DFT results

DFT (LDA) gives a neutral Si-on-P antisite defect in La₆SiP₂S₃ (space group C2/m) (supercell of 36 atoms) a density of states within about 0.4 eV of the Fermi level of 0.302 states/eV per atom. PBEsol+DMFT predicts that TaCrGe(101̄0) surface (space group P6̄2m) (thickness t = 11.6 Å) has a largest lasting moment of a d shell in the paramagnet of 2.293 μB and a largest instantaneous moment of a d shell of 2.925 μB. N12 gives an Y-for-Ba substitution (site 2 of 2) in 6H-BaFeO₃ (space group P6₃/mmc) (site fraction 1/6) a density of states within about 0.4 eV of the Fermi level of 0.372 states/eV per atom, a spin polarisation near the Fermi level of -59.99 %, a net spin moment of the cell of 19 μB and a largest spin moment on one atom of 3.481 μB. DFT-PBEsol predicts that a Cu-for-Fe substitution (site 2 of 4) in TaNb₂Fe₈Al (space group P3m1) (site fraction 1/24) has a density of states within about 0.4 eV of the Fermi level of 1.099 states/eV per atom, a spin polarisation near the Fermi level of -1.58 %, a net spin moment of the cell of 23.75 μB and a largest spin moment on one atom of 1.347 μB. SevenNet-l3i5 (machine-learned potential) gives CaZrNi₂Sb₂ (space group R3m) a lowest optical phonon at the zone centre (negative if imaginary) of 84.63 cm⁻¹. hybrid DFT (HSE06) gives ScTiIr(101̄0) surface (space group P6̄2m) (thickness t = 3.8 Å) a work function of 2.95 eV. DFT-PBEsol predicts that Zr₆MnAu (space group Cmmm) has a density of states within about 0.4 eV of the Fermi level of 1.029 states/eV per atom. DFT-PBEsol predicts that Ru substituting for Nb in ilmenite-type LiNbO3 (space group R-3) (1 in 8) has a computed gap between filled and empty levels of 1.023 eV. r2SCAN+D3(BJ) gives a two-dimensional (2D) nanosheet of NbMoS₃Se (space group Pm) (number of layers: 1) (remark: doubtful) a work function of 5.97 eV. hybrid DFT (HSE06) predicts that a neutral Ag vacancy (site 1 of 2) in AuAg₄Al (space group Cmmm) (supercell of 36 atoms) has a density of states within about 0.4 eV of the Fermi level of 0.262 states/eV per atom. HSE03 predicts that BaCdCu₄O₆ (space group C2/m) has a computed band gap of 0.00 eV. DFT (r2SCAN) gives a neutral Hf vacancy (3-fold site) in Hf₃AlC₂ MAX phase (supercell of 36 atoms) a density of states within about 0.4 eV of the Fermi level of 0.272 states/eV per atom. DFT (LDA) predicts that an As-for-Bi substitution in Na₂InBiI₆ (space group R3) (site fraction 1/4) (remark: doubtful: it includes the strain energy of another functional's geometry) has a substitution energy of 1.08 eV. r2SCAN-L predicts that a Bi-for-Si substitution in Ta₂Si (space group I4/mcm) (site fraction 1/8) has a substitution energy of 5.07 eV. hybrid DFT (HSE06) predicts that YAuSi (space group Cmc2₁) has a computed band gap of 0.00 eV. DFT-PBEsol gives Mg₆Pt₂Ag(101̄0) surface (space group P3̄m1) (thickness t = 11.9 Å) a surface energy of 1.15 J/m².